## fluorite-type CrH2, spin-restricted
PBE results
average volume per atom: 6 Å^3/atom

## AlMnY [Amm2]
r2SCAN results
volumetric mass density: 4.44 g/cm^3
decomposition energy (negative if stable): 68 meV atom⁻¹
crystal binding energy relative to isolated atoms: 3.96 eV per atom
electronic DOS g(EF): 0.29 per eV per atom

## TiFe5Si2 [R-3m]
r²SCAN+rVV10 results
average volume per atom: 11 Å^3/atom

## AlMn3TlO8 [R-3m]
r²SCAN+rVV10 results
volumetric mass density: 4.72 g/cm^3
decomposition energy (negative if stable): 46 meV atom⁻¹
crystal binding energy relative to isolated atoms: 5.16 eV per atom

## IrLaP [I41md]
PBE results
formation energy: -1.2 eV per atom

## Mn2TiGe2 [I4/mmm], transition: Curie
PBE linear response, Monte Carlo results
linear-response Curie temperature TC: 416 K

## SrBeC2N4 [Pbcn]
r2SCAN results
calculated energy gap: 4.2 eV

## AgLiF3 [Pca21]
r2SCAN results
total magnetic moment per atom: 0.0 μB per atom

## NiHgRb2Cl6 [Fm-3m]
r²SCAN+rVV10 results
total magnetic moment per atom: 0.0 μB per atom

## Cd3Sb2 [P-1]
HSE06 results
calculated smallest direct band-gap energy Eg,dir: 0.31 eV

## TmBr3 [R-3]
PBE results
formation energy: -1.9 eV per atom
observed: formation enthalpy -2.2 eV/atom (298.15 K)

## LaTeI [Pnma]
r²SCAN+D4 results
volumetric mass density: 6.15 g/cm^3
decomposition energy (negative if stable): 80 meV atom⁻¹

## RhLa2Si3 [P6/mmm]
r2SCAN results
average volume per atom: 22 Å^3/atom

## TiCsF4 [P4/mmm]
r2SCAN results
volumetric mass density: 4.03 g/cm^3
decomposition energy (negative if stable): 10 meV atom⁻¹
crystal binding energy relative to isolated atoms: 5.00 eV per atom

## Ag2AuIn5Bi [I-4m2]
PBEsol, Reuss's bound at 300 K results
BR (300 K, PBEsol): 57.5 GPa

## Ca3La2Ir3O12 [P-62m]
PBE results
formation energy: -2.1 eV per atom

## Rb2VI2Br4 [Fmmm]
r²SCAN+rVV10 results
volumetric mass density: 4.35 g/cm^3
decomposition energy (negative if stable): 53 meV atom⁻¹
crystal binding energy relative to isolated atoms: 3.04 eV per atom

## MnY2Li3As4 [P-3m1]
PBE results
site magnetic moment (max.): 3.57 μ_B
μ_0M_s: 0.00 T
abs(P(EF)): 0.0 %
FM stabilisation energy against the most favourable competing order: -6 meV per magnetic atom

## Cr2TlCsCl6 [Cc]
r²SCAN+U+rVV10 results
average volume per atom: 26 Å^3/atom

## Li2Y2HgTeSe4 [P3m1]
r²SCAN+D4 results
average volume per atom: 25 Å^3/atom

## AgCrK4P2 [Pmma]
r²SCAN+rVV10 results
site magnetic moment (max.): 3.61 μ_B
μ_0M_s: 0.00 T
FM stabilisation energy against the most favourable competing order: -143 meV per magnetic atom

## CdK2O2 [Pbcn]
r2SCAN results
calculated energy gap: 1.8 eV

## Pb3O5Se [Cmc21]
PBE results
formation energy: -1.0 eV per atom

## KBe4SbO7 [P63mc], compare: mixture
PBEsol against the same mixture results
E(compound) − E(competing-phase mixture) in PBEsol: -17 meV atom⁻¹

## TaNaF6 [R-3]
HSE06 results
calculated smallest direct band-gap energy Eg,dir: 8.82 eV

## CuPt2Li [Cmmm]
r2SCAN results
total magnetic moment per atom: 0.0 μB per atom

## BeCo4Fe2B2 [I4/mcm]
r2SCAN results
formation energy: -0.2 eV per atom

## Ga4NiCuS8 [P1]
r2SCAN results
calculated smallest direct band-gap energy Eg,dir: 0.37 eV

## V4La3NaO12 [P1]
r²SCAN+U results
calculated energy gap: 0.6 eV

## Mn2LiCsAs2 [P4/nmm]
r²SCAN+rVV10 results
formation energy: -0.7 eV per atom

## BiKO2 [C2/c]
r²SCAN+rVV10 results
modulus of elasticity in shear: 21 GPa
Young's modulus E: 54 GPa

## Ba3Sn2O9H4 [C2/m]
r²SCAN+rVV10 results
average volume per atom: 12 Å^3/atom